{"formula": "rhombohedral nickel subselenide", "sg": "R32", "xc": "r²SCAN", "Δa/a (%) per 1% ΔV/V": 0.31, "Δc/c (%) per 1% ΔV/V": 0.39}
{"formula": "rhombohedral niobium(IV) sulfide", "sg": "R-3m", "xc": "r2SCAN+rVV10", "Δa/a (%) per 1% ΔV/V": 0.15, "Δc/c (%) per 1% ΔV/V": 0.70}
{"formula": "alpha″-Fe8N", "xc": "r²SCAN", "Δa/a (%) per 1% ΔV/V": 0.37, "Δc/c (%) per 1% ΔV/V": 0.26}
{"formula": "LuV6Sn6", "sg": "P6/mmm", "xc": "r²SCAN", "Δa/a (%) per 1% ΔV/V": 0.33, "Δc/c (%) per 1% ΔV/V": 0.34}
{"formula": "orthorhombic ScNiGe", "sg": "Pnma", "xc": "r²SCAN", "Δa/a (%) per 1% ΔV/V": 0.43, "Δb/b (%) per 1% ΔV/V": 0.29, "Δc/c (%) per 1% ΔV/V": 0.28}
{"formula": "orthorhombic Mg3NiO4", "sg": "Cmmm", "xc": "r2SCAN+U", "Δa/a (%) per 1% ΔV/V": 0.34, "Δb/b (%) per 1% ΔV/V": 0.33, "Δc/c (%) per 1% ΔV/V": 0.33}
{"formula": "Mg3VO4", "sg": "Cmmm", "xc": "r2SCAN+U", "Δa/a (%) per 1% ΔV/V": 0.31, "Δb/b (%) per 1% ΔV/V": 0.34, "Δc/c (%) per 1% ΔV/V": 0.35}
{"formula": "NiFe2(PO4)2", "sg": "P21/c", "xc": "r2SCAN+U", "Δa/a (%) per 1% ΔV/V": 0.32, "Δb/b (%) per 1% ΔV/V": 0.27, "Δc/c (%) per 1% ΔV/V": 0.40}